First-principles data

We ran r²SCAN on monoclinic LiMgNi2Ti8N12 (C2/m, No. 12) and found that its theoretical bandgap is 0.00 eV.